{"compound": "rhombohedral Pd3Ni13B(0001)", "space_group": "No. 166", "system": "slab: large", "method": "r2SCAN meta-GGA", "ΔE_NH3* (r2SCAN) [eV]": -1.45}
{"compound": "rhombohedral Ir7Si4", "space_group": "No. 166", "system": "slab: large", "method": "r2SCAN meta-GGA", "remark": "−1.24 eV and −1.18 eV on other faces", "ΔE_NH3* (r2SCAN) [eV]": -1.51}